Simulation summary

crystal  space group  system  functional  remark  result  lab value
Mg2MnRh3  P4/mmm, tetragonal  -  r²SCAN  -  average DOS within approximately ±0.4 eV of the Fermi level 0.665 states/eV per atom; largest atomic spin magnetic moment 3.903 μB  -
(001) NiCu surface  I4_1/amd, tetragonal  8.7 Å film  r²SCAN  -  magnetic moment per atom 0.31 μB per atom  -
double perovskite LiLa2SbO6  -  neutral lithium vacancy defect (VLi), 40-atom cell, from the pure elements  r2SCAN+rVV10  -  formation energy E_f 5.81 eV  -
Ni2PdAu3Zn6  I4mm, tetragonal  -  GGA-PBEsol  -  volume per atom 13.8 Å³/atom  -
Pt2AgS4  P2/m, monoclinic  -  HSE06  -  theoretical width of the largest electronic gap close to E_F 1.026 eV; theoretical highest occupied to lowest unoccupied eigenvalue gap 1.026 eV  -
(11-20) AgCu surface  R-3m, rhombohedral  5.5 Å film  PET-MAD-S 1.6 (machine-learned potential)  -  specific surface energy 1.26 J/m²  -
Pd3Ag2Sn  Cmmm, orthorhombic  -  GGA-PBEsol  -  Debye temperature from elastic constants 281.8 K  -
Hf2Ti3Si4  P21/c  V substituting for Hf, 1 in 8  r²SCAN  -  lattice parameter a 6.756 angstrom; b 6.747 angstrom; lattice parameter c 6.566 angstrom; average bond length at the dopant site (7 nearest neighbors) 2.742 angstrom; change in cell volume per atom -1.159 %  -
(010) CaH2F4 surface  Fddd, orthorhombic  5.0 Å film  HSE06  -  theoretical smallest direct gap 9.340 eV  -
(010) Ba2SrTaO6 surface  C2/m, monoclinic  12.1 Å film  HSE06  -  theoretical band gap E_g 0.00 eV  -
(10-10) K2Pb2Ge2O7 surface  P-3, trigonal  10.0 Å film  HISS  -  VBM depth below vacuum 5.88 eV  -
Ti2WMoS8  Pmm2  -  optB88-vdW  -  average DOS within approximately ±0.4 eV of the Fermi level 0.559 states/eV per atom  -
TiNb2Al9  Fmmm  neutral Nb vacancy, 36-atom cell  r²SCAN  -  average outward breathing displacement of the defect's nearest neighbours -0.028 angstrom; maximum host-atom displacement Δr_max 0.138 angstrom  -
Ba2Pd5B4  C2/m, monoclinic  boron-site gallium (GaB) (9-fold site), 1 in 12  r²SCAN  -  average DOS within approximately ±0.4 eV of the Fermi level 0.289 states/eV per atom  -
TiNbMo4Ru2  R-3m, rhombohedral  -  PET-MAD-S 1.6 (machine-learned potential)  -  Voigt–Reuss–Hill shear modulus 79.70 GPa; aggregate Young's modulus Y (VRH) 210.1 GPa; C11 296.5 GPa; C12 137.9 GPa; C13 143.2 GPa; C33 292.0 GPa  -
(110) KNa2P surface  Fm-3m, cubic  5.1 Å film  vdW-DF-cx  -  VBM depth below vacuum 2.42 eV  -
CuCd2InS4  I-42m, tetragonal  -  PET-OMat-S (machine-learned potential)  -  bulk modulus K 58 GPa  -
Mg2AlBiO6  R3  neutral O vacancy (site 2 of 2), 40-atom cell  HISS  doubtful  theoretical width of the largest electronic gap close to E_F 2.623 eV  -
(110) YRhGe surface  Pnma, orthorhombic  3.6 Å film  r²SCAN  -  average DOS within approximately ±0.2 eV of the Fermi level 0.748 states/eV per atom  -
TaNb2VN4  Pmm2, orthorhombic  tantalum-site hafnium (Hf_{Ta}), 1 in 4  PET-MAD-S 1.6 (machine-learned potential)  -  substitution energy -0.56 eV  -
Cr2Pd3Pt3  Fmmm, orthorhombic  -  LDA  -  volume per atom 13.8 Å³/atom  -
(010) NbSi2C3 surface  Imm2, orthorhombic  9.7 Å film  vdW-DF-cx  doubtful: it includes the strain energy of another functional's geometry  specific surface energy 2.15 J/m²  -
ordered W0.5Mo0.5Pt2  P4/mmm, tetragonal  -  GGA-PBEsol  -  volume per atom 15.0 Å³/atom  -
(110) α-manganese dioxide surface  -  13.7 Å film  HISS  not the ground state  theoretical band gap E_g 2.38 eV  bulk MnO2 (α, I4/m): band gap = 1.3 eV